First-principles data

r2SCAN run on Pd3PtSb in C2/m, 121Sb Mössbauer spectrum finished: isomer shift against InSb (Sb) = 1.39 mm/s, quadrupole coupling (Sb) = -3.32 mm/s, field gradient Vzz (Sb) = 7.58 ×10²¹ V/m², field gradient's asymmetry (Sb) = 0.64
r2SCAN+rVV10 run on SnBiSb2 in R-3m, no. 166, 121Sb Mössbauer spectrum finished: isomer shift against InSb (Sb) = -1.65 mm/s, quadrupole coupling (Sb) = -0.36 mm/s, field gradient Vzz (Sb) = 0.83 ×10²¹ V/m², field gradient's asymmetry (Sb) = 0.00